Simulation summary

formula & symmetry & theory & shear modulus [GPa] & modulus of elasticity [GPa] & ν & volumetric mass density [g/cc] & hydrostatic bulk modulus [GPa] & universal anisotropy factor A$_U$ & experiment \\
\hline
ordered Mg$_{0.5}$Zn$_{0.5}$Se & Pmn2$_1$ & r²SCAN+rVV10 & 22.0 & 58.7 & 0.33 & 4.25 & 58.4 & 1.0 & - \\
Sn2(BF4)F3 & Pnma & r²SCAN+rVV10 & 6.0 & 16.5 & 0.37 & 4.15 & 19.2 & 4.2 & - \\
marcasite FeTe$_2$ & - & r²SCAN & 80.0 & 188 & 0.18 & 8.13 & 97.3 & 0.21 & density 8.094 g/cm³ (300 K) \\
AlLuSi & Cmcm & r²SCAN & 72.7 & 175 & 0.21 & 6.94 & 99.2 & 0.24 & - \\
W$_2$Y$_2$O$_9$ & P2$_1$/c & r²SCAN & 59.7 & 156 & 0.31 & 7.27 & 136 & 1.6 & - \\
SnCrSe$_4$ & C2/m & r²SCAN+rVV10 & 15.0 & 40.2 & 0.34 & 5.76 & 37.4 & 3.8 & - \\
Ga$_6$LaCa$_5$ & Cmmm & r²SCAN & 28.9 & 71.2 & 0.23 & 4.23 & 44.3 & 1.4 & - \\
BiRhDy & P-62m & r²SCAN & 43.9 & 116 & 0.32 & 11.9 & 107 & 0.13 & - \\